DFT results

Task: estimate the r2SCAN+rVV10 result for K2PrErS4 (space group P2/m).
Answer: m_e* along b 0.47 m0, electron effective mass at 7° from the normal to the bc plane 0.56 m0 and electron effective mass at 7° from the c axis 0.81 m0

Q: What does DFT (r2SCAN) give for Ge2 Rh3 Zr1 (space group P6₃/mmc) (remark: metallic, and in good metals electrons carry most of the heat)?
A: The ratio of bulk to shear moduli (K/G) is 2.65, the longitudinal sound velocity is 5.54 km/s, the shear wave velocity is 2.78 km/s, the average sound velocity is 3.11 km/s, the Debye temp. is 374 K and the minimum lattice contribution to the thermal conductivity is 1.0 W/m·K.

Q: What does r2SCAN+U+rVV10 give for HgNpVI6 (space group P312)?
A: The hole effective mass in the ab plane is 1.1 m0 and the hole effective mass along the c axis is 0.43 m0.

Task: estimate the DFT (r2SCAN) result for Hf1 In2 Mg1 (space group P4/mmm).
Answer: interband imaginary permittivity ε″ at 0.5 eV 43, interband imaginary permittivity ε″ at 0.75 eV 39, interband imaginary permittivity ε″ at 1 eV 46, interband imaginary permittivity ε″ at 1.25 eV 29, interband imaginary permittivity ε″ at 1.5 eV 23 and interband imaginary permittivity ε″ at 2 eV 30